Computed values

* the reaction HCOOH* → HCO* + OH* on Mo(321) precovered with 9.0 CO per nm², 1.11 nm² cell: harmonic transition-state theory on RPBE//rev-vdW-DF2 (remark: the layer rearranges into a higher form than its reference, and a lower one may exist; the layer has a lower arrangement that the search missed; the barrier may be too high, as the path starts above the reactants' lowest state; the search may have missed a lower arrangement of the layer) log10 of the backward rate constant in site⁻¹ s⁻¹ at 300 °C and unit coverages 1.7
* HCOOH* → CHOH* + O* on Ir(211) already carrying 9.1 × 10¹⁴ CO/cm², A = 1.09 nm²: harmonic transition-state theory on RPBE//rev-vdW-DF2 (remark: the barrier may be too high, as the path starts above the reactants' lowest state) log10 of the backward rate constant in site⁻¹ s⁻¹ at 300 °C and unit coverages 10.0, log10 of the unblocked reaction probability per gas-surface encounter at 300 °C (no blocking by the layer) -25.5
* reaction Ru(C2H5)Cp(CO)* → Ru(C2H5)(CO)* + (Cp)* on Ru(10-11): harmonic transition-state theory on r2SCAN+rVV10//rev-vdW-DF2 (remark: the same calculation in rev-vdW-DF2 missed its lab check on barriers; only an estimate, as no saddle converged) log10 of the backward rate constant in site⁻¹ s⁻¹ at 300 °C and unit coverages 7.6
* reaction Rh(MeCp)(chd)* → Rh(cyclo[CH2CHCHCHCHCH])(MeCp)* + H* on Rh(111), chd: 1,3-cyclohexadiene: harmonic transition-state theory on RPBE//rev-vdW-DF2 (remark: an adsorbate's ring lies on the surface, and has nearly left its metal) log10 of the backward rate constant in site⁻¹ s⁻¹ at 300 °C and unit coverages 1.0
* the reaction SiH3CH3* → CH3* + SiH3* on Si-terminated CoSi2(111) precovered with 6.3 CH2CHCH2 per nm², 1.12 nm² cell: harmonic transition-state theory on RPBE//rev-vdW-DF2 (remark: the surface itself rearranges; the layer rearranges into a higher form than its reference, and a lower one may exist; the barrier may be too high, as the path starts above the reactants' lowest state; a structure isn't fully relaxed; the search may have missed a lower arrangement of the layer; the barrier may be too low, as DFT didn't follow the whole path) log10 of the backward rate constant in site⁻¹ s⁻¹ at 300 °C and unit coverages -9.0